Computed values

[r2SCAN] InGaZnO₄ with an amorphous structure, In atom (bonded to 5 O; to 6 O without the defect; 2.57 Å from the defect) at an O vacancy holding one H (charge -1; as H on metal; the missing O was bonded to 2 In and 2 Zn; nearest metals Zn at 1.8 Å, Zn at 2.0 Å, In at 2.1 Å, In at 2.6 Å and Zn at 3.8 Å) (remark: such values missed their lab check, which had only other elements; a learned potential made the glass; it may ionize in a larger cell; metals trap two of the electrons, and in HSE06 such forms are almost never as stable as charge +1): nuclear quadrupole interaction constant C_Q(¹¹⁵In) = 281 MHz, electric field gradient asymmetry parameter = 0.47
[B3LYP-D4/C-PCM] second transition state in the aqueous oxidation of the Ge-Ge bond of GeH2(OH)-GeH3 (a cluster model of germanium) by peracetic acid with HF, 3 further explicit waters, etchant at 1 mol/L, its parts already together, multistep oxidation; at this point: Ge-O forms, Ge-Ge breaks, O-O breaks and 2 H transfers: interatomic distance r(Ge-Ge) for the bond to the departing group = 2.570 angstrom, absolute value of the imaginary frequency = 499 1/cm
[r²SCAN+rVV10 on rev-vdW-DF2 geometries] 4H-SiC(0001):OH, with a 1:1 ratio of OH to top-layer Si atoms, ordered monolayer of the aminosilane C16H34F3NSi (O-H* + R-SiMe2(NMe2) → O-SiMe2R* + HNMe2, R = 12,12,12-trifluorododecyl) (remark: this kind of calculation missed its lab check; on the hexagonally stacked one of this polytype's two terraces; at one density or more, the reference surface relaxed to a lower form): packing density with the lowest energy per molecule among 2.04, 2.44 and 3.05 = 2.04 molecules/nm²
[rev-vdW-DF2] Rh(CH2CHCH2)3 adsorbed on Rh(211) precovered with 2.2 CH2CHCH2 per nm², 1.78 nm² cell (remark: this method missed its lab check on clean surfaces; an adsorbed state may be short-lived; it may split as it lands): shift in adsorption energy vs. the clean surface (positive if weaker) = 2.14 eV
[r2SCAN] Si0.5Ge0.5(100)-(2×1), with one H on each dimer atom, then modified (added HCl: 3.3 per nm²), recoil ejection of SiHCl from the surface, kick along the outward normal to the group SiHCl as a whole, which has 2 Si-Ge bonds to the surface and whose Si lies 3.49 Å below the highest atom, 1.22 nm² cell at 0 K (remark: not checked against measurements): energy cost of removing a neutral SiHCl group with both fragment and surface held rigid = 4.04 eV
[rev-vdW-DF2] an adatom of S on free-standing monolayer InSe (remark: the same atoms are lower as another defect; such values missed their lab check): (+1/0) defect level above the top of the valence band = -0.21 eV, (+1/0) defect level below the bottom of the conduction band = 1.67 eV, CTL (+1/0) w.r.t. vacuum = -6.37 eV
[r²SCAN ΔSCF on r²SCAN+rVV10 geometries] distorted form of the adsorbate-free c-TaN(100) surface, surface N atom (bonded to 5 Ta, and to W of the adsorbate; 0.5 Å below the adsorbate-free surface's top heavy atom) beside reacted W(NtBu)2(NMe2)2 (split into C10H24N3W (on N and Ta) and C2H6N (on Ta)), coverage = 0.65/nm2 (remark: its lab check passed, but had no case like this; the thin slab distorts; the surface is metastable, as it has a lower form; the slab is probably too thin, so it may be 0.4 eV off; other products may be lower): binding energy of the N 1s photoemission line (zero at the Fermi level, calibrated using one measured line) = 398.33 eV, N 1s BE shift from the substrate signal = -0.09 eV, initial-state part of BE(N 1s) − BE(substrate N 1s) = -0.23 eV, N 1s XPS shift due to final-state effects, measured from the substrate's own peak = 0.14 eV
[r²SCAN+rVV10] bare wurtzite ZnO(10-10), reaction ZrCl4 → ZrCl3* + Cl* (dissociative adsorption), computational cell spanning 1.34 nm^2: change in the cell's outward dipole with the products adsorbed, from the surface before the step = -0.20 e Å
[HSE06] o-hafnium dioxide (space group Pca2₁), Si(Hf)–La(Hf) pair, charge 0, spin 1/2, about C1 symmetry, nucleus: O with 1 O at 2.09 Å and 3 Hf at 2.14 to 2.23 Å, with the most spin (remark: a lower, rearranged state exists; the electron may be partly the host's own): ¹⁷O HFC principal value A_ii (lowest in magnitude) = 27.3 MHz, ¹⁷O A-tensor eigenvalue of intermediate magnitude = 28.0 MHz, ¹⁷O HFC principal value A_ii (greatest in magnitude) = -276 MHz, core-polarisation term of the isotropic ¹⁷O HFCC = 86.6 MHz
[HSE06] V_N–F complex near the Al₂O₃/GaN(0001) interface, interface 2 (Al₂O₃ on N-polar GaN(0001̄)), 0.9 Å into the GaN (remark: one site in one model): integrated spin density in charge state +2 = 0.00 μB, minimum bond length at the F atom (F–Ga bond), charge state +2 = 2.106 angstrom, IAO charge of the F atom, charge state +2 = -0.44 e
[RPBE//rev-vdW-DF2] the reaction TaCl5* → TaCl4* + Cl* on Al-terminated Al3Ta(110) precovered with 4.3 I per nm², 1.4 nm² cell (remark: the layer rearranges into a higher form than its reference, and a lower one may exist; an adsorbed state may be short-lived; the top lies below the separated reactants or products): E_a,rev (from separately adsorbed products) = -0.89 eV
[r²SCAN+rVV10] a shorted capacitor of wurtzite Al0.67Sc0.33N (0001) on Pt(111) and under Ti(0001), 8 cation planes thick, ordered alloy with zigzag chains of the rarer cation, fcc Pt and hcp Ti strained to fit the film, single domain, polarized away from the top interface, at the interface that the polarization points away from (remark: not checked against measurements; an electrode reconstructed; an interface reacted): Sc(film)–Ti(electrode) contacts per unit interface area = 21.7 per nm², length of the shortest contact between scandium in the film and titanium in the electrode = 2.90 angstrom, mean separation of film Sc and electrode Ti atoms in contact across the interface = 3.25 angstrom
[r²SCAN with half a core hole] amorphous In-Ga-Zn oxide (In:Ga:Zn = 1:3:6), O atom (neighbours Ga at 1.90 Å (which has 4 O), Zn at 2.02 Å (4 O), In at 2.10 Å (5 O), Zn at 2.41 Å (5 O); 2.47 Å from the defect) at an O vacancy (charge 0; the missing O was bonded to 1 In, 1 Ga and 2 Zn; nearest metals Zn at 1.6 Å, Zn at 1.7 Å, In at 2.2 Å, Ga at 2.4 Å and Zn at 2.8 Å), 1 eV broadening, energy scale calibrated to ZnO's measured peak (remark: such values missed their lab check; a learned potential made the glass): oxygen K-edge photoabsorption onset (defined by σ reaching 0.25 Mb) = 531.22 eV, centre of gravity of the oxygen K-edge X-ray absorption spectrum over 528–548 eV = 538.65 eV, oxygen K-edge absorption peak energy (1st of 2 peaks) = 534.4 eV, E_peak (O K-edge XAS, 2nd of 2 peaks) = 539.9 eV
[r2SCAN] tetragonal W₅Si₃ (pentatungsten trisilicide) (space group I4/mcm), W₅Si₃ prototype, fully relaxed shear in the (010)[001] slip system: E_strain at shear strain γ = 21% = 198.7 meV/atom, E_strain at shear strain γ = 22.6% = 223.8 meV/atom, E_strain at shear strain γ = 24.5% = 253.3 meV/atom, E_strain at shear strain γ = 28% = 306.9 meV/atom
[RPBE//rev-vdW-DF2] MoO₂Br₂ on Mo₃Si(110) with Si termination and an Cl precoverage of 7.4 per nm², periodic surface cell of 1.35 square nanometres (remark: the same calculation in rev-vdW-DF2 missed its lab check on clean surfaces; the layer rearranges into a higher form than its reference, and a lower one may exist; it may split as it lands; it binds differently on the clean surface): shift in adsorption energy vs. the clean surface (positive if weaker) = 1.39 eV
[r2SCAN] tetragonal NbP (niobium phosphide) (space group I4₁md), isostructural with NbAs: Bader charge of P on the site beside 6 Nb = -1.20 e, Bader charge of Nb on the site beside 6 P = 1.20 e
[ωB97M-V/SMD//B3LYP-D4] reaction of aqueous OH⁻ with Si(SiH₃)₃-Cl (a cluster model of Si after halogen etching) that breaks the Si-Cl bond, no explicit water beyond the model, etchant concentration 1 mol·L⁻¹, direct mechanism, no adduct formed (remark: this method missed its lab check; with so few waters the separated reactants lie too high, so the etchant seems too reactive): G(reactant complex) − G(separated reactants) at 25 °C = 18.1 kJ/mol, product-complex free energy at 25 °C, referenced to the free reactants = -123.9 kJ/mol
[r²SCAN on HSE06 geometries] bixbyite indium sesquioxide (space group Ia3̄), Zn(In)–Zn(In) pair, charge -1, spin 1/2, on the In site with 6 O at a mean 2.18 Å and the In site with 6 O at a mean 2.19 Å, about C1 symmetry, nucleus: In with 6 O at 2.13 to 2.25 Å, 2.25 Å from the atom with the most spin (remark: this charge is never the stable one; the isotropic part lacks core polarization): isotropic hyperfine coupling constant a_iso for ¹¹⁵In = -94.9 MHz, b(¹¹⁵In) (A∥ = a + 2b) = -0.38 MHz
[HSE06 (partly with r²SCAN force constants) + T-matrix and Boltzmann transport] wurtzite AlN (space group P63mc), Pt on Al's site, charge +1, 2 unpaired electrons, no free-carrier scattering, 1e20 defects/cm³, averaged over directions (remark: the same calculation in r2SCAN missed its lab check on dopants that give free carriers; the defect's scattering is probably a little low; leaves out scattering by the defect's spin or reorientation): lattice thermal conductivity at room temperature with defect scattering from force-constant changes only = 158 W/(m K)
[rev-vdW-DF2] reaction AlCpCl* → AlCl* + (Cp)* on Al-terminated D023-ZrAl3(110) (remark: this method puts whole depositions too far uphill): surface reaction energy ΔE, each adsorbate in its own cell = 0.27 eV
[ωB97M-V/C-PCM//B3LYP-D4] Ge–Ge oxidation in GeH₂(GeH₃)–GeH₃ (Ge cluster model) by HO₂⁻(aq), no additional explicit waters, 1 M etchant, concerted oxidation (remark: this method missed its lab check; with so few waters the barrier may be far off; ωB97M-V's barriers for Ge and SiGe are far above those from measured etch rates): Gibbs free energy barrier at 25 °C (largest rise from the reactants or any preceding minimum) = 55.2 kJ/mol, decadic logarithm of the Eyring–Polanyi rate per bond in s⁻¹ at 25 °C with etchant at 1 mol dm⁻³ = 3.1
[RPBE//rev-vdW-DF2] decomposition of RhCl(CO)₂* to RhCl(CO)* + CO* on CH₃-covered Al/Rh-terminated RhAl(110) at 5.9 CH₃/nm², periodic surface cell of 1.01 square nanometres (remark: any barrier to entering the layer is left out): saddle-point energy with respect to the gaseous reactant = -0.32 eV
[r2SCAN] Ni2Al3 (space group P-3m1), Ti on Ni's site (remark: not checked against measurements): Ti impurity formation energy, referenced to bulk Ti and bulk Ni = 3.08 eV
[optB88-vdW//rev-vdW-DF2] elementary step HCOOH* ⟶ COOH* + H* on a Ru(0001) surface precovered with hexafluoroacetylacetonate at 1.3 nm⁻², 1.59 nm² cell, hfac: hexafluoroacetylacetonate (remark: the same calculation in rev-vdW-DF2 missed its lab check on clean surfaces' barriers; an adsorbed state may be short-lived): forward barrier E_a,fwd, referenced to the adsorbed reactant = 0.56 eV